Simulation summary

TlAgZnSiS4 in I-4, #82; DFT-HSE06; theoretical E_gap 2.37 eV
Hf3Zr9O23 (021) surface in P1, #1; DFT-r2SCAN; surface formation energy 1.17 J m⁻²
GaC2H6TeBr in P1, #1; r2SCAN+rVV10; total magnetic moment per atom 0.00 μB per atom
RuTeS in P213, #198; the study of doping limits (r2SCAN+rVV10, against HSE06's band edges); p-type doping limit relative to the valence band maximum -0.32 eV; n-type doping limit below the CBM -1.17 eV